compound	system	functional	remark	adsorption energy, defined as E(adsorbate/surface) − E(surface) − E(free adsorbate) [eV]
adsorbed TaCl5 on a dried amorphous SiO2 surface having strained, exposed Si atoms and 1.4 free OH groups per nm²	non-dissociative adsorption, θ = 0.69 nm⁻²	r2SCAN+rVV10	this method missed its lab check; one small patch, and a learned potential made the glass; the surface is metastable, as it has a lower form; at best metastable, as a reacted form is lower in r2SCAN+rVV10; a bond of the surface opens	-1.31